DFT results

Task: estimate the RPBE result for Ba3TiNb2O9 [P-3m1] (remark: doubtful: it includes the strain energy of another functional's geometry).
Answer: BaTiO<sub>3</sub>–BaNbO<sub>3</sub> mixing energy (Pm-3m endmembers as reference) -17.18 meV atom⁻¹

Q: What does DFT-LDA give for a (110) slab of δ-titanium mononitride (5.9 Å thick film) (remark: doubtful: it includes the strain energy of another functional's geometry)?
A: The γ<sub>surf</sub> is 3.29 J m-2.

Q: What does GGA-PBE give for Nb substituting for W in SrWO4 [C2/c] (1 in 4)?
A: The calculated largest gap near E<sub>F</sub> is 4.047 eV and the calculated HOMO-LUMO gap is 0.000 eV.

Task: estimate the GGA-PBE result for a two-dimensional structure of ordered BiSbSe<sub>0.5</sub>S<sub>0.5</sub>Te<sub>2</sub> (remark: doubtful).
Answer: CBM depth below vacuum 4.95 eV

Task: estimate the GGA-PBEsol result for a (100) film of Pd2Au3 (about 8 Å thick ({211} on the underlying cubic axes)).
Answer: lattice parameter along the a axis 2.863 angstrom, unit-cell parameter b 6.945 angstrom, mean nearest-neighbour distance 2.743 angstrom and distance between the outermost atomic planes 6.976 angstrom

Q: What does r²SCAN give for a B atom occupying a C lattice site (site 3 of 4) in ordered SnSi<sub>1.5</sub>Ge<sub>0.5</sub>C<sub>2</sub> [#8] (substituted fraction x = 1/12)?
A: The electronic DOS in a window of about ±0.4 eV centered on the Fermi energy is 0.046 states/eV per atom.

Task: estimate the r2SCAN+D3(BJ) result for ordered Hf<sub>0.5</sub>Ti<sub>0.5</sub>N [#5].
Answer: electronic DOS in a window of about ±0.4 eV centered on the Fermi energy 0.382 states/eV per atom

Task: estimate the GGA-PBEsol result for ordered YSc<sub>0.5</sub>Al<sub>0.25</sub>In<sub>0.25</sub>N<sub>2</sub> [#6] (remark: doubtful: it includes the strain energy of another functional's geometry).
Answer: heat of formation -1.56 eV per atom

Task: estimate the r2SCAN+D3(BJ) result for a Ca atom occupying a Ba lattice site in cotunnite-type barium dihydride (substituted fraction x = 1/8) (remark: doubtful: it includes the strain energy of another functional's geometry).
Answer: substitution energy E<sub>sub</sub> 0.24 eV

Q: What does PET-OMat-S (machine-learned potential) give for MoW<sub>2</sub>NbSi<sub>8</sub> [#65]?
A: The bulk elastic modulus is 202 GPa.

Task: estimate the GGA-PBEsol result for a neutral vacant Si site (site 4 of 4) in SnSi<sub>4</sub>CGe<sub>4</sub> [#8] (supercell size: 30 atoms).
Answer: avg. 1NN radial relaxation around the defect (+ outward, − inward) -0.501 angstrom and maximum atomic displacement in the host lattice 1.626 angstrom

Q: What does GLLB-SC give for a two-dimensional structure of Sn<sub>2</sub>ZrS<sub>6</sub> [#12] (2 monolayers)?
A: The electron band mass is 0.71 m₀.

Task: estimate the PBE+D3(BJ) result for a sheet of BaSnF4 [P4/nmm] (1 layer).
Answer: CBM depth below vacuum 1.42 eV

Q: What does PBE+D3(BJ) give for ordered W<sub>0.25</sub>Mo<sub>0.75</sub>Se<sub>0.25</sub>Te<sub>1.75</sub> [#6]?
A: The V/N is 23.6 A^3/atom.

Q: What does GGA-PBE give for Ga<sub>4</sub>Na [#139]?
A: The electronic DOS in a window of about ±0.4 eV centered on the Fermi energy is 0.231 states/eV per atom.

Task: estimate the DFT-LDA result for the (11-20) surface of SiGe [R-3m] (4.0 Å film, hydrogen-capped) (remark: doubtful: it includes the strain energy of another functional's geometry).
Answer: excess energy per unit surface area vs. the bulk and free H<sub>2</sub> molecules 0.096 J m-2

Task: estimate the rigid-ion Morse (force field) result for the (100) surface of TiGeO4 [Pmn21] (8.7 Å film).
Answer: γ<sub>surf</sub> 2.22 J m-2

Task: estimate the GGA-PBEsol result for Mn2ZnAl [P4/mmm].
Answer: aggregate compressional wave velocity V<sub>P</sub> 6.008 km s⁻¹, S-wave velocity of the polycrystalline material 3.412 km s⁻¹ and elastic-constant Debye temperature T<sub>D</sub> 483.3 K

Task: estimate the PBE+D3(BJ) result for a Br atom occupying a S lattice site (site 4 of 4) in ordered GaSe<sub>0.5</sub>S<sub>0.5</sub> [#156] (substituted fraction x = 1/12).
Answer: lattice parameter along the a axis 3.708 angstrom, average distance from the impurity site to the 3 nearest atoms 2.668 angstrom and ΔV<sub>atom</sub>/V<sub>atom</sub> 0.898 %

Task: estimate the DFT-LDA result for MgGeSi<sub>2</sub>O<sub>6</sub> [#146].
Answer: reciprocal of the direction-averaged inverse hole effective mass 1.173 m₀

Task: estimate the GGA-PBEsol result for a (010) slab of SnGeSb<sub>2</sub>Te<sub>5</sub> [#8] (6.1 Å thick film).
Answer: mean nearest-neighbour distance 2.776 angstrom, slab thickness d between the centres of the outermost atoms 3.736 angstrom and min. internuclear distance 2.679 angstrom

Task: estimate the GGA-PBEsol result for a (11-20) slab of ordered Sn<sub>0.25</sub>Si<sub>0.25</sub>Ge<sub>0.5</sub> [#160] (d<sub>slab</sub> = 4.1 Å, hydrogen termination).
Answer: CBM depth below vacuum 3.12 eV

Task: estimate the GGA-PBEsol result for nickel disilicide [#164].
Answer: heat of formation -0.23 eV per atom
In the lab, NiSi2 (Fm-3m) shows a formation enthalpy of -86.5 kJ/mol, or -0.299 eV/atom (298 K).

Q: What does GGA-PBE give for a F atom occupying a N lattice site (next to 3 Ti and 3 Zr) in TiZr<sub>2</sub>N<sub>3</sub> [#164] (8.33% F doping)?
A: The electronic DOS in a window of about ±0.4 eV centered on the Fermi energy is 0.389 states/eV per atom.